First-principles data

| Compound | Theory | Remark | log₁₀ of the unimolecular rate constant k_uni (s⁻¹) at 300 °C in 100 Pa of N2 |
|---|---|---|---|
| the gas-phase reaction AlH2(CH3) → AlH + CH4 | transition-state theory on r2SCAN-D4//PBE0-D3(BJ) with Lindemann falloff | the same calculation in ωB97M-V missed its lab check on main-group rates | -13.0 |